DFT results

Crystal; Symmetry; System; Theory; Theoretical band gap [eV]
CuTlSe₂; I4̄2d, tetragonal; same cell size and shape as CuInSe₂; DFT-r2SCAN; 0.00